Simulation summary

Q: What does DFT (r2SCAN) give for gold at the Σ5 (210)[001] symmetric tilt grain boundary in fcc copper (substitutional at the most open Cu site, one solute per 0.86 nm²) (remark: this method missed its lab check)?
A: The impurity segregation energy with respect to the substitutional position in bulk Cu (negative = attractive) is -0.61 eV.